First-principles data

Q: What does PBE give for O3-NaScO₂ ((0001) in-plane biaxial strain of +3%)?
A: The E(ε) − E(0) is 19.22 meV atom⁻¹ and the average in-plane stress (tensile positive) is 8.369 GPa.

Q: What does rev-vdW-DF2 give for ordered W₀.₅Mo₀.₅Te₂ (P6̄m2, no. 187) ((0001) in-plane biaxial strain of -0.5%)?
A: The E(ε) − E(0) is 0.615 meV atom⁻¹ and the average in-plane stress (tensile positive) is -0.747 GPa.

Task: estimate the PET-OMAD-S (machine-learned potential) result for Ba2BiTaO6 (C2/m) (-1% biaxial strain in the (100) plane).
Answer: E(ε) − E(0) 2.760 meV atom⁻¹ and average in-plane stress (tensile positive) -2.849 GPa

Task: estimate the PET-OMat-S (machine-learned potential) result for RuCo₂NiSi₈ (Pmmm, no. 47) ((001) plane strained biaxially by +1.5%, remaining dimensions unchanged).
Answer: E(ε) − E(0) 6.414 meV atom⁻¹ and average in-plane stress (tensile positive) 4.913 GPa